Computed values

## NbRu2Al (Fm-3m), Ge substituting for Al, 1 in 8
r2SCAN+rVV10+SOC results
substitution energy: 1.17 eV

## NbW7 (P4/mmm), Cr substituting for Nb, 1 in 4
SevenNet-l3i5 (machine-learned potential) results
substitution energy: 0.36 eV

## Ta2NbVN4 (P-6m2, no. 187), oxygen at the nitrogen position (next to 3 Ta and 3 V), 1-in-16 replacement
r²SCAN results
substitution energy: -1.12 eV

## chalcopyrite CuBSe2 (I-42d, no. 122), tantalum at the copper position, 1-in-8 replacement
r²SCAN results
substitution energy: 3.77 eV

## SnGeSi4 (P3m1), In substituting for Ge (next to 1 Ge and 3 Si), 1 in 6
HSE06 results
substitution energy: 0.66 eV

## IrAlF6 (R-3, no. 148), rhodium at the iridium position, 1-in-4 replacement
r²SCAN results
substitution energy: -1.10 eV

## güggenite (MgCu2O3), arsenic at the oxygen position (4-fold site), 1-in-24 replacement
PBEsol results
substitution energy: 5.23 eV

## RuZn4 (I4/m, no. 87), aluminum at the zinc position, 1-in-20 replacement
PBEsol results
substitution energy: -0.67 eV